NbGaC2 (11-20) (#164), 7.0 Å film by PET-MAD-S 1.6 (machine-learned potential) -> surface energy 1.91 J/m2